HSE run on magnesium aluminum oxide spinel (Fd-3m), r2SCAN-optimized structure finished: computed electronic band gap = 7.2 eV